HSE06 predicts that a (001) slab of Al₅Se₈ (F-43m) (5.2 Å film) has a WF of 6.1 eV. r²SCAN gives a (10-10) slab of PdAu₃Cu₂In₃ (P-62m) (19.8 Å film) a WF of 4.8 eV. HSE06 gives a (110) slab of SrMgLaIn (P4mm) (8.4 Å film) a WF of 3.1 eV. r2SCAN+D3(BJ) gives a (100) slab of Ti₄Nb₂CN₅ (C2/m) (13.6 Å film) a WF of 3.2 eV. HSE06 predicts that the (100) surface of Hf2Nb3TiC6 (C2/m) (4.8 Å film) has a WF of 3.6 eV. r²SCAN gives a (101) slab of V₃Ni₂ (I4/mmm) (9.9 Å film) a WF of 4.3 eV. LDA predicts that a (10-10) thin film of TiCr₂ (about 8 Å thick, with Fe for the outermost Cr) (remark: doubtful) has a WF of 4.0 eV. r2SCAN+SOC predicts that the (100) surface of Pt5Al (C2/m) (17.2 Å film) has a WF of 5.4 eV. optB88-vdW gives a (100) slab of LaAu₂Ag₂ (I4/mmm) (10.0 Å film) a WF of 3.6 eV. r²SCAN predicts that a (11-20) slab of V₄ZnGeC₂ (P-6m2) (7.3 Å film) has a WF of 4.0 eV. GAM gives the (010) surface of Cu2GeTe3 (Imm2) (12.6 Å film) a WF of 4.4 eV. LDA gives a (10-10) slab of LaAgAl₄Ge₂ (R-3m) (6.1 Å film) a WF of 4.0 eV. r2SCAN+rVV10 gives Sb substituting for Pt in a sheet of PtSe4 (1 in 4) a WF of 5.0 eV. PBEsol predicts that a (11-20) slab of MgSc₂N (P6₃/mmc) (8.0 Å film) has a WF of 3.2 eV. HSE06 gives a (001) slab of Hf₂Zn₃ (Cmcm) (6.3 Å film) a WF of 4.3 eV. HSE06 gives a (311) slab of Mn₃Pt (Pm-3m) (5.4 Å film) (remark: doubtful) a WF of 3.9 eV.